r²SCAN run on antiperovskite Ni3InN(310) slab, spin polarization neglected finished: work function Φ = 4.57 eV
r²SCAN+rVV10 run on copper (Cu), (331) face finished: work function Φ = 4.53 eV; vs observed: Cu (Fm-3m): work function = 4.4 eV (solid, thermionic emission)
r²SCAN run on Cu5 Ge1 P1(112) slab (P4/mmm, no. 123) finished: work function Φ = 4.78 eV
r²SCAN+rVV10 run on Be3 Ta2 Zn1(11-23) slab (R-3m, no. 166) finished: work function Φ = 4.28 eV
r²SCAN run on osmium digermanide (OsGe2) (C2/m, no. 12), (10-1) face finished: work function Φ = 4.68 eV
r²SCAN run on C1 O1 Ti2(101) slab (I4_1/amd, no. 141) finished: work function Φ = 2.07 eV
r²SCAN run on Ir2 Sr1 Ta2(001) slab (I4/mmm, no. 139) finished: work function Φ = 2.48 eV
r²SCAN run on Hg6 Pr1(001) slab (P4/mmm, no. 123) finished: work function Φ = 3.61 eV
r²SCAN run on Ir1 Te1 Y4(102) slab (Pnma, no. 62) finished: work function Φ = 3.17 eV
r²SCAN run on K3Pd2O4 (Cmcm), (010) surface finished: work function Φ = 2.29 eV
GGA-PBEsol run on Al1 Pd6 V1(113) slab (P4/mmm, no. 123) finished: work function Φ = 4.84 eV
r²SCAN run on zirconium digermanide (ZrGe2) (Cmcm, no. 63), (130) face finished: work function Φ = 4.16 eV